First-principles data

compound	symmetry	system	functional	remark	ΔEf [eV per atom]	experiment
S10Sn4Zr	C2/m	2D sheet, 1-layer	r2SCAN+D3(BJ)-ATM	-	-0.76	-
platinum(II,IV) oxide (Pt3O4)	Pm-3n	-	hybrid DFT (HSE06)	doubtful: it includes the strain energy of another functional's geometry	-0.45	Pt3O4 (phase not stated): formation enthalpy = -163 kJ/mol, or -0.241 eV/atom (298 K)